crystal & symmetry & method & result \\
\hline
monoclinic Ge$_{4}$NbV & No. 12 & DFT (r2SCAN) & bulk modulus 147 GPa \\
Ag2Au4Zn5 & C2/m & DFT (r2SCAN) & interband ε2 (3 eV) 5.0; interband ε2 (5 eV) 4.1 \\
orthorhombic TaVP & Pnma & DFT (r2SCAN) & states at Fermi level with spin-orbit coupling 0.58 per eV per atom; cohesive energy with spin-orbit coupling 6.09 eV/atom \\
orthorhombic NaCeMnS$_3$ & Pnma & DFT (r2SCAN) & largest spin moment within a sphere 3.97 μB; best other order less best altermagnet -35 meV per magnetic atom \\
kesterite-type Ag$_2$ZnGeSe$_4$ & - & DFT (r2SCAN) & quadrupole coupling size (Ge) 0.063 MHz; highest NQR line (Ge) 0.010 MHz; field gradient Vzz (Se) 29.4 ×10²¹ V/m²; field gradient's asymmetry (Se) 0.35 \\
trigonal Fr$_2$Ga$_2$Sb$_2$O$_7$ & P$\bar{3}$m1 & DFT (r2SCAN) & electrons per atom (filled shells, Sb 5p) 1.6; band centre from the valence band top (filled shells, Sb 5p) -2.58 eV; electrons per atom (filled shells, O 2p) 5.0; band centre from the valence band top (filled shells, O 2p) -1.94 eV \\
orthorhombic BaSc$_4$S$_6$ & Cmcm & DFT (r2SCAN) & states at the Fermi level 0.43 per eV per atom \\
cubic Er$_4$Ir$_7$Ge$_6$ & Im$\bar{3}$m & DFT (r2SCAN) & volume 16.9 Å³/atom \\